According to DFT-HSE06, a vanadium dopant on a C site in 4H-CSi (4H polytype, V displaced from the quasi-cubic C site into a vacancy-interstitial-like configuration, q = +3) (remark: from a small supercell, whose images affect the defect strongly) has a distance r(V–C) to the nearest C (counting atoms neighbouring V or its initial position) of 1.99 Å, a stretching constant k(V–C) for the nearest C among atoms neighboring V or its starting site of 10.7 eV/Å², an interatomic distance from V to each of its 2nd to 3rd nearest C among the neighbours of V and of its original site of 2.01 Å, a V–C stretching force constant for the 2nd to 3rd nearest C atoms among the neighbors of V and of its initial site of 10.0 eV/Å², a vanadium–silicon separation (3 closest Si atoms neighbouring V or its initial position) of 2.26 Å and a V–Si stretching force constant for the 3 nearest Si atoms among the neighbors of V and of its initial site of 13.9 eV/Å².